First-principles data

crystal & case & method & remark & d$_{min}$(N_ads-W_surf) [angstrom] \\
\hline
Ti(NMe2)4 adsorbed on bare W(110) & intact molecule, surface coverage 0.88 nm^-2 & vdW-DF2 & at best metastable, as a reacted form is lower in r2SCAN+rVV10 & 2.34 \\